At the r2SCAN+rVV10 level, hexagonal MoTe2 shows a conduction-band density-of-states effective mass of 1.9 m₀, a Nc at 300 K of 6.3e+19 cm⁻³, an E_CB2 − E_CB1 of 0.42 eV, an effective mass (holes) of 1.3 m₀, a hole density-of-states effective mass of 1.5 m₀ and an effective density of states in the valence band at 300 K of 4.4e+19 cm⁻³.
At the r²SCAN level, GeO2 (Fddd, orthorhombic) shows a conduction-band density-of-states effective mass of 0.41 m₀, a Nc at 300 K of 6.6e+18 cm⁻³, an E_CB2 − E_CB1 of 2.81 eV, an effective mass (holes) of 5.4 m₀, a hole density-of-states effective mass of 5.3 m₀ and an effective density of states in the valence band at 300 K of 3.1e+20 cm⁻³.
At the r2SCAN+rVV10 level, Bi2OS2 (P4/nmm, tetragonal) shows a conduction-band density-of-states effective mass of 1.5 m₀, a Nc at 300 K of 4.5e+19 cm⁻³, an E_CB2 − E_CB1 of 0.00 eV, an effective mass (holes) of 0.21 m₀, a hole density-of-states effective mass of 1.2 m₀ and an effective density of states in the valence band at 300 K of 3.2e+19 cm⁻³.
At the r2SCAN+U+rVV10 level, potassium magnesium vanadium chloride (KMgVCl6) (C2/c, monoclinic) shows a conduction-band density-of-states effective mass of 6.4 m₀, a Nc at 300 K of 4e+20 cm⁻³, an energy distance to the next-lowest conduction band with the same spin orientation of 0.00 eV, a ΔE from CBM to opposite-spin CBM of 1.21 eV, an effective mass (holes) of 13 m₀ and a hole density-of-states effective mass of 11 m₀.